Computed values

| formula | space group | case | method | remark | result |
|---|---|---|---|---|---|
| Fe5GaAl2 | P4/mmm | - | DFT-PBEsol | - | density of states within about 0.4 eV of the Fermi level 1.050 states/eV per atom; spin polarisation near the Fermi level -28.07 %; largest spin moment on one atom 2.197 μB |
| YPo | R-3m | - | optB86b-vdW+U+SOC | - | density of states within about 0.4 eV of the Fermi level 0.678 states/eV per atom |
| C6H14AgN4O12 | P-1 | ε_biax = -1% in the (001) plane | r²SCAN+D3(BJ) | doubtful: the average over energy may be far from the value at the Fermi level itself, and can even change the other way | density of states within about 0.4 eV of the Fermi level 0.083 states/eV per atom |
| SnTiS2Se2 | P-3m1 | at the lattice parameters of TiPtS2Se2 | v2-sregTM | - | density of states within about 0.4 eV of the Fermi level 0.237 states/eV per atom |
| Pt2NiSi | Fmmm | - | DFT-PBEsol | doubtful: the average over energy may be far from the value at the Fermi level itself, and can even change the other way | density of states within about 0.4 eV of the Fermi level 0.506 states/eV per atom |
| manganese diphosphide | P6/mmm | - | r²SCAN+SOC | not the ground state | density of states within about 0.4 eV of the Fermi level 0.678 states/eV per atom; largest spin moment on one atom 3.646 μB; largest orbital moment on one atom, in size 0.008 μB |
| rock salt lead polonide | - | - | optB86b-vdW+U+SOC | - | density of states within about 0.4 eV of the Fermi level 0.223 states/eV per atom |
| Mn2SrN3 | Cmcm | ε_biax = -2.25% in the (010) plane | MS-B86bl | - | density of states within about 0.4 eV of the Fermi level 0.574 states/eV per atom |